amorphous InGaZnO4, O atom (neighbours Ga at 1.89 Å (which has 4 O), Ga at 2.05 Å (5 O), In at 2.32 Å (5 O), In at 2.35 Å (5 O); 2.8 Å from the defect) at an O vacancy (charge 0; the missing O was bonded to 3 In and 1 Zn; nearest metals Zn at 1.6 Å, In at 1.6 Å, In at 2.3 Å, In at 2.5 Å and Ga at 3.6 Å) by r2SCAN with half a core hole (remark: such values missed their lab check; a learned potential made the glass) → oxygen K-edge absorption threshold shift ΔE relative to the same atom in the absence of the defect -0.92 eV, O K-edge XAS centroid shift vs. the same atom in the defect-free structure -0.21 eV